1. LiYbCu₂P₂ in P-3m1, neutral antisite P on the Cu sublattice (PCu), 24-atom cell: BEEF-vdW near-Fermi-level density of states (DOS, window half-width ≈ 0.4 eV) 0.189 states/eV per atom
2. Ir₂CoNiAl₄ in P4/mmm, neutral antisite Al on the Ni sublattice (AlNi), 32-atom cell: r2SCAN near-Fermi-level density of states (DOS, window half-width ≈ 0.4 eV) 0.295 states/eV per atom, spin polarisation near the Fermi level 25.97 %, total magnetic moment per cell 3.755 μB, largest single-site spin moment (m_max) 1.077 μB
3. ThPo2Br2 in C2/m, Se substituting for Br, 1 in 12: r2SCAN near-Fermi-level density of states (DOS, window half-width ≈ 0.4 eV) 0.189 states/eV per atom
4. InCuFe₂Se₄ in I-42m, Cd at the In position (CdIn), 1 in 4: PBEsol near-Fermi-level density of states (DOS, window half-width ≈ 0.4 eV) 0.677 states/eV per atom, total magnetic moment per cell 0.001 μB, largest single-site spin moment (m_max) 2.870 μB
5. Zr₂PdAl₃ in R-3m, Y at the Zr position (YZr), 1 in 8: HSE06 near-Fermi-level density of states (DOS, window half-width ≈ 0.4 eV) 0.627 states/eV per atom
6. SrAg₃Al₂ in P6/mmm, Mg at the Ag position (MgAg), 1 in 18: r2SCAN near-Fermi-level density of states (DOS, window half-width ≈ 0.4 eV) 0.419 states/eV per atom
7. Ba₈IrO₂ in P-1, neutral O self-interstitial (Oᵢ), 33-atom cell: vdW-DF (remark: doubtful: the average over energy may be far from the value at the Fermi level itself, and can even change the other way) near-Fermi-level density of states (DOS, window half-width ≈ 0.4 eV) 0.561 states/eV per atom
8. Sn₂Si₅C₄Ge₃ in Cm: PBEsol near-Fermi-level density of states (DOS, window half-width ≈ 0.4 eV) 0.159 states/eV per atom, Voigt–Reuss–Hill shear modulus 61.94 GPa, Hill Young's modulus EH 158.5 GPa, ν_VRH 0.279, Vickers hardness predicted by an empirical model 9.352 GPa